Computed values

| crystal | case | functional | result |
|---|---|---|---|
| the reactant complex of the gas-phase abstraction TiF4 + CH3 → TiF3 + CH3F | doublet | ωB97X-D3(BJ) | interatomic distance R(Ti-F) for the bond cleaved during the reaction 1.75 angstrom; Mayer bond order (MBO) of the Ti–F bond cleaved during the reaction 0.97; r_C–F (bond formed during the reaction) 2.96 angstrom; Mayer bond index of the C-F bond that the reaction creates 0.00 |
| gaseous TiF | - | PBE0-D3(BJ) | r(Ti-F) between the central atom and the ligand 1.798 angstrom; IAO charge on the central Ti 0.57 e; QTAIM charge on the central Ti 0.74 e |
| the reactant complex of the gas-phase ligand exchange TiF4 + Al(CH3)2Cl → TiClF3 + Al(CH3)2F | singlet | ωB97X-D3(BJ) | interatomic distance R(Ti-F) for the bond cleaved during the reaction 2.03 angstrom; Mayer bond order (MBO) of the Ti–F bond cleaved during the reaction 0.36; interatomic distance R(Al-Cl) for the bond cleaved during the reaction 2.11 angstrom; Mayer bond order (MBO) of the Al–Cl bond cleaved during the reaction 1.18; r_Ti–Cl (bond formed during the reaction) 4.25 angstrom; Mayer bond index of the Ti-Cl bond that the reaction creates 0.00 |